Simulation summary

amorphous indium gallium oxide with an atomic In:Ga ratio of 3:1, H atom (of a hydroxyl; nearest O at 0.983 and 1.77 Å; its O has In at 2.10 Å (which has 4 O), In at 2.21 Å (6 O)) at interstitial H (charge -1; as a hydroxyl; nearest metals In at 2.6 Å, In at 2.8 Å, In at 2.8 Å, In at 2.9 Å and Ga at 3.0 Å) by HSE06 on r2SCAN geometries (remark: such values missed their lab check, which had only other elements; a learned potential made the glass; the structure isn't a minimum in HSE06; it may ionize in a larger cell; metals trap two of the electrons, and in HSE06 such forms are almost never as stable as charge +1; includes a lasting rearrangement of the glass) => ²H quadrupole coupling constant C_Q 0.237 MHz, EFG asymmetry parameter η 0.06
amorphous InGaZnO4, H atom (neighbours In at 1.92 Å (which has 5 O), In at 2.25 Å (5 O); nearest O at 2.75 and 2.80 Å) at an O vacancy holding one H (charge -1; as H on metal; the missing O was bonded to 3 In and 1 Ga; nearest metals In at 2.1 Å, In at 2.3 Å, Ga at 2.4 Å, In at 2.6 Å and Ga at 3.7 Å) by HSE06 on r2SCAN geometries (remark: such values missed their lab check, which had only other elements; a learned potential made the glass; metals trap two of the electrons, and in HSE06 such forms are almost never as stable as charge +1) => ²H quadrupole coupling constant C_Q 0.029 MHz, EFG asymmetry parameter η 0.57
amorphous In-Ga-Zn oxide (In:Ga:Zn = 3:1:2), H atom (of a hydroxyl; nearest O at 0.977 and 3.05 Å; its O has Ga at 1.89 Å (which has 4 O), In at 2.13 Å (5 O)) at interstitial H (charge -1; as a hydroxyl; nearest metals Ga at 2.4 Å, In at 2.6 Å, In at 2.7 Å, Zn at 3.3 Å and In at 3.6 Å) by LAK on r2SCAN geometries (remark: such values missed their lab check, which had only other elements; a learned potential made the glass; it may ionize in a larger cell; metals trap two of the electrons, and in HSE06 such forms are almost never as stable as charge +1) => ²H quadrupole coupling constant C_Q 0.265 MHz, EFG asymmetry parameter η 0.10
amorphous In-Ga-Zn-O (In:Ga:Zn = 4:2:3), H atom (of a hydroxyl; nearest O at 0.970 and 1.98 Å; its O has Zn at 1.96 Å (which has 3 O), In at 2.08 Å (6 O)) at an O vacancy holding two H (charge +2; as one H on metal and a hydroxyl; the missing O was bonded to 3 In and 1 Zn; nearest metals In at 2.0 Å, Zn at 2.1 Å, In at 2.3 Å, In at 2.7 Å and Ga at 3.1 Å) by DFT-r2SCAN (remark: such values missed their lab check, which had only other elements; a learned potential made the glass) => ²H quadrupole coupling constant C_Q 0.279 MHz, EFG asymmetry parameter η 0.08